Computed values

crystal & space group & system & method & result \\
\hline
(001)-oriented Pt$_8$Ir surface & I4/mmm & 3.9-Å-thick slab & r2SCAN+SOC & density of states within about 0.2 eV of the Fermi level 1.344 states/eV per atom \\
(110)-oriented Rh$_3$Nb$_2$Mg surface & P4/mmm & 8.2-Å-thick slab & r²SCAN & density of states within about 0.2 eV of the Fermi level 0.785 states/eV per atom \\
Y$_5$Te & - & (110) surface slab, thickness of about 13 Å, with substitution of the outermost Y by Lu & LDA & density of states within about 0.2 eV of the Fermi level 1.414 states/eV per atom \\
Zr$_2$C & R$\bar{3}$m & - & LDA & density of states within about 0.2 eV of the Fermi level 0.543 states/eV per atom; mean Fermi velocity 3.839 10⁵ m/s \\
(100)-oriented CoSc$_5$ surface & C2/m & 5.1-Å-thick slab & HSE06 & density of states within about 0.2 eV of the Fermi level 0.920 states/eV per atom \\
CrTa$_3$ & P4/mmm & - & HISS+SOC & density of states within about 0.2 eV of the Fermi level 0.818 states/eV per atom; mean Fermi velocity 5.272 10⁵ m/s \\
(10$\bar{1}$0)-oriented Nb$_2$ScB$_6$ surface & P6/mmm & 13.9-Å-thick slab & r2SCAN+D3(BJ) & density of states within about 0.2 eV of the Fermi level 0.195 states/eV per atom \\
Ni$_2$VTe$_3$ & P2$_1$/m & freestanding sheet, layer number N = 1 & r2SCAN+D3(BJ) & density of states within about 0.2 eV of the Fermi level 0.546 states/eV per atom \\